Simulation summary

Task: estimate the rVV10 result for Fe substituting for Pd in PdSiS3 (C2/m) (1 in 6).
Answer: net spin magnetic moment per cell 2 μB and maximum atom-resolved spin moment 1.863 μB

Q: What does SevenNet-l3i5 (machine-learned potential) give for Ta2TiNi3Al18 (#5) (remark: doubtful: it relaxed to a cell whose proportions differ from the given one's by over 8%)?
A: The formation enthalpy is -0.30 eV per atom.

Q: What does HSE give for TiCu2Al (#225)?
A: The near-Fermi-level density of states (DOS, window half-width ≈ 0.2 eV) is 0.326 states/eV per atom and the average Fermi velocity is 6.563 10⁵ m/s.

Q: What does GGA-PBEsol give for a neutral Sn_{Pt} center in Pt2Pd8Sn (#2) (vs. pure elements, 33 atoms/cell)?
A: The E_form is -1.93 eV.

Task: estimate the r²SCAN result for a neutral In_{As} center (site 7 of 7) in In2Al5As7 (#8) (42 atoms/cell).
Answer: net spin magnetic moment per cell 2 μB and maximum atom-resolved spin moment 0.243 μB

Q: What does SCAN give for Zr4Ta2C5 (#12)?
A: The calculated energy band gap is 0.00 eV.

Task: estimate the HSE result for Mg2Sn2GeO8 (C2).
Answer: formation enthalpy -2.02 eV per atom

Task: estimate the r²SCAN result for Pd5Pt3Si (#44) (remark: doubtful: the cell and its end members may not have kept one structure).
Answer: enthalpy of mixing ΔH_mix from the I4/mmm end members Pd8Si and Pt8Si -11.88 meV atom⁻¹

Task: estimate the GGA-PBEsol result for the (100) TiMo6 surface (#69) (d_slab = 7.8 Å).
Answer: vacuum work function 4.01 eV

Q: What does r2SCAN+rVV10 give for the (110) surface of Sr3PbTe4 (P4/mmm) (6.6 Å film)?
A: The ionization potential (IP) is 4.84 eV.

Q: What does LDA give for a neutral Zn-on-S antisite (site 1 of 6) in CdZn7S6Se2 (P3m1) (48-atom cell)?
A: The calculated widest gap in the density of states around EF is 1.126 eV and the calculated HOMO-LUMO gap is 0.000 eV.

Q: What does mBEEF give for the (11-20) CaAg2Se2 surface (#164) (d_slab = 8.6 Å) (remark: doubtful: it includes the strain energy of another functional's geometry)?
A: The surface energy γ is 0.46 J/m2.

Q: What does HSE03 give for the (111) Cu3Si surface (#221) (d_slab = 4.2 Å) (remark: doubtful)?
A: The vacuum work function is 4.61 eV.

Task: estimate the SevenNet-0 (machine-learned potential) result for ordered MnAl1.5Ga1.5 (#21).
Answer: formation enthalpy -0.12 eV per atom

Task: estimate the PBEsol+DMFT result for a Ni_{Fe} center in Heusler FeCo2Ge (#225) (dopant: Ni, 12.5%).
Answer: max. long-lived d moment (PM state) 2.588 μB and largest instantaneous d-electron local moment 2.776 μB

Q: What does HSE give for a Ta_{Nb} center in YNbN2 (#194) (substituted fraction x = 1/8) (remark: doubtful: it includes the strain energy of another functional's geometry)?
A: The substitution energy is -0.01 eV.

Task: estimate the r²SCAN result for the (010) Y6GeTe3Se2 surface (#12) (d_slab = 18.6 Å).
Answer: vacuum work function 2.71 eV

Q: What does r²SCAN give for a neutral Vac_{Gd} center in Gd3Cu3Sb4 (#220) (40 atoms/cell)?
A: The calculated widest gap in the density of states around EF is 0.207 eV and the calculated HOMO-LUMO gap is 0.000 eV.

Task: estimate the GGA-PBEsol result for Li substituting for Pb (site 1 of 2) in Pb3O4 (Pbam) (1 in 12).
Answer: substitution energy 1.83 eV

Task: estimate the LDA result for cubic BaZrO3 (Pm-3m).
Answer: compression modulus 175 GPa

Q: What does GGA-PBEsol give for the (101) Sc2GaSn3 surface (#141) (d_slab = 8.2 Å)?
A: The near-Fermi-level density of states (DOS, window half-width ≈ 0.2 eV) is 0.678 states/eV per atom.

Task: estimate the GGA-PBEsol result for a neutral vanadium-on-gold antisite defect (site 2 of 5) in VPd3Au12 (#123) (32 atoms/cell) (remark: doubtful: the average over energy may be far from the value at the Fermi level itself, and can even change the other way).
Answer: near-Fermi-level density of states (DOS, window half-width ≈ 0.4 eV) 0.621 states/eV per atom

Q: What does HSE give for a neutral Vac_{Te} center (next to 2 Mo and 1 W) in ordered W0.25Mo0.75STe (#25) (vs. pure elements, 24 atoms/cell) (remark: doubtful: it includes the strain energy of another functional's geometry)?
A: The E_form is 2.84 eV.

Q: What does HSE give for Nb5Te4 (#87) (remark: doubtful: it includes the strain energy of another functional's geometry)?
A: The formation enthalpy is -0.51 eV per atom.